Crystal; Case; Functional; Remark; Result
antipolar Pbca ZrO2 (010) slab in vacuum (5 cation layers); indexed on a 10.1 × 5.3 × 5.1 Å cell, bare; one-shot HSE06 on r2SCAN+rVV10 orbitals and geometries; "not checked against measurements; it may have no barrier to the lower form; only metastable"; "surface energy (mean of both faces) 1.55 J/m2; energy relative to the bulk monoclinic (P21/c) phase 549.8 meV per cation"
antipolar Pbca Hf0.5Zr0.5O2 (100) slab in vacuum (6 cation layers); indexed on a 10.0 × 5.2 × 5.1 Å cell, Hf and Zr in alternate planes, bare; PBEsol on r2SCAN+rVV10 geometries; "not checked against measurements; it may have no barrier to the lower form; only metastable"; "surface energy (mean of both faces) 1.83 J/m2; energy relative to the bulk monoclinic (P21/c) phase 545.7 meV per cation; magnitude of the difference between its faces' vacuum levels 0.00 eV"
isolated slab of 6 cation layers cleaved from bulk Fm-3m fluorite CeO2 parallel to (100); at -2% biaxial strain, bare; LDA on r2SCAN+rVV10 geometries; not checked against measurements; "surface energy (mean of both faces, relative to the equally strained crystal) 1.93 J/m2; energy relative to the bulk cubic (fluorite, Fm-3m) phase without strain 561.6 meV per cation; energy of the equally strained crystal that it was cut from relative to the bulk cubic (fluorite, Fm-3m) phase without strain -5.9 meV per cation; magnitude of the difference between its faces' vacuum levels 0.00 eV"